DFT results

[r²SCAN] double perovskite lanthanum zinc titanate(001) slab, top layer a half layer of La2O2, then 2 O, ZnTi, 2 O, La2O2 and 2 O, from the bulk band edges: valence band maximum below the vacuum level = 4.02 eV
[r2SCAN+rVV10 with HSE06 band edges] B1 barium monoselenide, fluorine-on-selenium substitution (F(Se)), Δμ at the growth limit of lowest defect ΔHf: E_form (EF at midgap) = -0.34 eV
[r2SCAN+rVV10] rhombohedral In4 Mg1 Mn1 Se8(0001) slab in R3m, top layer 2.5 Se (out of 4 Se), then 3 In and, on the other side, top layer 1.5 Se (out of 4 Se), then In: mean surface excess energy per unit area = 0.76 J m-2, isotropic part of the mean tensile surface stress = 0.2 N/m
[r2SCAN+rVV10] rhombohedral Ge2 Se3(01-15) slab in R-3m, top layer Se, then Ge2Se: work function = 5.27 eV
[r2SCAN with HSE06 band edges] rhombohedral ordered Cd0.2Zn0.8Se in R3m, selenium vacancy (V(Se)), 3a site at (0, 0, 0.64): zero-phonon line for electron capture in charge state +2 = 1.26 eV, lattice reorganization energy λ (e⁻ capture, initial q = +2) = 1.29 eV, average vibrational quantum for electron capture by a centre of charge +2 = 8 meV, Huang–Rhys factor S (lower bound, electron capture, q = +2) = 159.0, classical ΔEb for nonradiative electron capture at charge +2 = 0.00 eV
[r2SCAN+rVV10 with HSE06 band edges] monoclinic Cu2 Ge1 Hg1 Se2 Te2 in C2, aluminum-on-germanium substitution (Al(Ge)): (0/−) defect level above the top of the valence band = 0.06 eV, (0/−) defect level below the bottom of the conduction band = 0.36 eV
[r2SCAN with HSE06 band edges] orthorhombic scandium sesquiselenide (Sc2Se3) in Fddd, scandium vacancy (V(Sc)), 16g site at (0.12, 0.12, 0.38), under growth conditions most favorable to the defect (remark: further charges may be stable): E_form (EF at midgap) = 1.30 eV
[r2SCAN+rVV10 with HSE06 band edges] CsCdBr3 in P63/mmc, interstitial Br: (+/0) defect level above the top of the valence band = 1.29 eV, (+/0) defect level below the bottom of the conduction band = 2.83 eV, (0/−) defect level above the top of the valence band = 1.83 eV, (0/−) defect level below the bottom of the conduction band = 2.29 eV